Compound  Case  Theory  Remark  Mean length of the stretching bonds [Å]
α-cristobalite SiO$_{2}$(101) slab bearing 4.9 single silanols (≡Si-OH) per square nanometer of surface  band of the Ru-O stretch of OH bonded to Ru (mixed with the skeletal bend at C bonded to O and Ru; skeletal bend at Ru bonded to two C and three O; one mode per cell) at the reacting site after the step O-Ru(C5H5)(CO)2* + H2O → O-Ru(OH)(CO)2* + CpH (earlier: RuCpEt(CO)2 binds at O-H and loses Et as C2H6), slab model with a cell area of 1.6 nm²  DFT (PBEsol)  the product may have lower forms  2.038